| formula | symmetry | case | method | remark | result |
|---|---|---|---|---|---|
| AuGaO₂ | P6₃/mmc, no. 194 | - | DFT (PBEsol) | - | DOS near EF (about ±0.2 eV) 0.091 states/eV per atom |
| Ta₂Ti₂CN₃ | Pm, no. 6 | - | DFT (PBEsol) | - | DOS near EF (about ±0.2 eV) 0.658 states/eV per atom; spin polarization P close to the Fermi level 6.36 %; Hill shear modulus 179.9 GPa; Young's modulus (Voigt–Reuss–Hill average) 449.1 GPa; maximum site-projected spin moment 0.155 μ_B; polycrystalline Poisson's ratio ν (Hill average) 0.248 |
| Sc₂RhNi | P4/mmm, no. 123 | - | DFT-LDA | - | DOS near EF (about ±0.2 eV) 0.500 states/eV per atom; mean carrier speed at the Fermi energy 4.910 10⁵ m/s |
| ScNi₄Ag | F4̄3m, no. 216 | - | DFT-LDA | - | DOS near EF (about ±0.2 eV) 1.065 states/eV per atom |
| CaFe₂Al₃ | P4/mmm, no. 123 | shear strain of +2.25% between the [110] and [001] directions | DFT (PBEsol) | doubtful: it relaxed to a cell whose proportions differ from the given one's by over 8% | DOS near EF (about ±0.2 eV) 0.905 states/eV per atom; spin polarization P close to the Fermi level -55.70 %; maximum site-projected spin moment 0.579 μ_B; strain energy 2.022 meV per atom; σ_shear 1.944 GPa |
| W₂Re | Cmmm, no. 65 | - | rVV10 | - | DOS near EF (about ±0.2 eV) 0.712 states/eV per atom |
| Ir₅Pt | P4/mmm, no. 123 | - | TASK | - | DOS near EF (about ±0.2 eV) 0.953 states/eV per atom |
| MgPt₂In | I4/mmm, no. 139 | (001)-plane biaxial strain: -3% | LAK | - | DOS near EF (about ±0.2 eV) 0.201 states/eV per atom; mean carrier speed at the Fermi energy 12.23 10⁵ m/s |
| CaLa₂Ga | P4mm, no. 99 | - | DFT (PBEsol) | - | DOS near EF (about ±0.2 eV) 1.069 states/eV per atom; mean carrier speed at the Fermi energy 2.864 10⁵ m/s; Hill shear modulus 17.76 GPa; Young's modulus (Voigt–Reuss–Hill average) 44.32 GPa; elastic modulus C11 58.35 GPa; elastic modulus C12 13.29 GPa |
| LaPtAuIn | R3m, no. 160 | - | hybrid DFT (HSE06) | - | DOS near EF (about ±0.2 eV) 0.479 states/eV per atom; mean carrier speed at the Fermi energy 6.650 10⁵ m/s |
| Mg2CuIn | Cmmm | - | DFT (PBEsol) | - | DOS near EF (about ±0.2 eV) 0.289 states/eV per atom; mean carrier speed at the Fermi energy 10.13 10⁵ m/s; isotropically averaged Drude plasma energy 7.962 eV; direction-averaged ρλ 9.367 10⁻¹⁶ Ω m² |
| ZrHf₂TaN₄ | P2/m, no. 10 | - | hybrid DFT (HSE06) | - | DOS near EF (about ±0.2 eV) 0.331 states/eV per atom |
| NbMo₂Pt | P4/mmm, no. 123 | - | DFT (r2SCAN) | - | DOS near EF (about ±0.2 eV) 0.953 states/eV per atom; mean carrier speed at the Fermi energy 5.206 10⁵ m/s; isotropically averaged Drude plasma energy 7.132 eV; ħω_p,ab 7.140 eV; c-axis Drude plasma frequency 7.116 eV; direction-averaged ρλ 5.891 10⁻¹⁶ Ω m² |
| TiHfSSe₃ | P3m1, no. 156 | under 1.5 GPa | DFT (PBEsol) | - | DOS near EF (about ±0.2 eV) 0.182 states/eV per atom |
| InSnSb | P63mc | -2.4% uniaxial strain along [0001] | DFT-LDA | doubtful | DOS near EF (about ±0.2 eV) 0.393 states/eV per atom |
| AgRu₇ | P4/mmm, no. 123 | at the lattice parameters of AgCu₇ | DFT (r2SCAN) | - | DOS near EF (about ±0.2 eV) 0.811 states/eV per atom |
| TiNi₅Al₄ | P4/mmm, no. 123 | - | DFT (PBEsol) | - | DOS near EF (about ±0.2 eV) 0.671 states/eV per atom |
| Ag₃Sn | I4/mmm, no. 139 | - | DFT-LDA | - | DOS near EF (about ±0.2 eV) 0.297 states/eV per atom; mean carrier speed at the Fermi energy 9.000 10⁵ m/s |
| titanium monosilicide | P4/mmm, no. 123 | - | DFT (PBEsol) | - | DOS near EF (about ±0.2 eV) 0.498 states/eV per atom; mean carrier speed at the Fermi energy 5.005 10⁵ m/s; isotropically averaged Drude plasma energy 5.808 eV; ħω_p,ab 5.619 eV; c-axis Drude plasma frequency 6.168 eV; direction-averaged ρλ 9.439 10⁻¹⁶ Ω m² |
| Cd2ScZn | F-43m | - | HISS+SOC | - | DOS near EF (about ±0.2 eV) 0.284 states/eV per atom; mean carrier speed at the Fermi energy 8.986 10⁵ m/s |
| PtTlF₆ | C2/m, no. 12 | - | r²SCAN+rVV10 | - | DOS near EF (about ±0.2 eV) 0.234 states/eV per atom |
| Ti₂TaRh | P4/mmm, no. 123 | - | DFT (PBEsol) | - | DOS near EF (about ±0.2 eV) 0.942 states/eV per atom; mean carrier speed at the Fermi energy 3.434 10⁵ m/s; Hill shear modulus 53.74 GPa; Young's modulus (Voigt–Reuss–Hill average) 146.7 GPa; elastic modulus C11 227.3 GPa; elastic modulus C12 199.0 GPa |
| WPdSi₂ | P4/mmm, no. 123 | - | DFT (r2SCAN) | - | DOS near EF (about ±0.2 eV) 0.495 states/eV per atom; mean carrier speed at the Fermi energy 4.189 10⁵ m/s; isotropically averaged Drude plasma energy 5.373 eV; ħω_p,ab 6.142 eV; c-axis Drude plasma frequency 3.340 eV; direction-averaged ρλ 12.05 10⁻¹⁶ Ω m² |
| Rb₂NbF₄ | I4/mmm, no. 139 | at the lattice parameters of Cs₂NbF₄ | DFT-LDA | - | DOS near EF (about ±0.2 eV) 0.751 states/eV per atom |
| BaNi₂P₂ | I4/mmm, no. 139 | (001)-plane biaxial strain: +3.6% | vdW-DF | - | DOS near EF (about ±0.2 eV) 0.741 states/eV per atom; strain energy 17.27 meV per atom; mean in-plane stress (negative in compression) 4.165 GPa |
| Sc₃GeO | Pm3̄m, no. 221 | at the lattice parameters of Sc₃SnO | WC | - | DOS near EF (about ±0.2 eV) 1.030 states/eV per atom |
| Cu₄Si | I4/m, no. 87 | uniaxial [001] strain of +2.25% | HISS | - | DOS near EF (about ±0.2 eV) 0.180 states/eV per atom; strain energy 2.311 meV per atom; uniaxial stress (+ tensile, − compressive) 2.632 GPa |
| Mo2RuRh3Si2 | I4mm | -0.8% uniaxial strain along [110] | DFT (r2SCAN) | - | DOS near EF (about ±0.2 eV) 0.443 states/eV per atom; strain energy 1.187 meV per atom; uniaxial stress (+ tensile, − compressive) -3.801 GPa |
| LaSc₂NS₂ | P3̄m1, no. 164 | - | hybrid DFT (HSE06) | - | DOS near EF (about ±0.2 eV) 0.256 states/eV per atom; Hill shear modulus 70.67 GPa; Young's modulus (Voigt–Reuss–Hill average) 176.6 GPa; elastic modulus C11 192.6 GPa; elastic modulus C12 78.78 GPa; elastic modulus C13 77.05 GPa |
| potassium monosilicide | P3m1, no. 156 | - | rev-vdW-DF2 | - | DOS near EF (about ±0.2 eV) 0.373 states/eV per atom; mean carrier speed at the Fermi energy 3.422 10⁵ m/s |
| Ru₃Ir₂Ag | P3m1, no. 156 | - | hybrid DFT (HSE06) | - | DOS near EF (about ±0.2 eV) 0.758 states/eV per atom |
| TiNb₂Mo₂N₅ | P3m1, no. 156 | - | vdW-DF3-opt2 | - | DOS near EF (about ±0.2 eV) 0.395 states/eV per atom |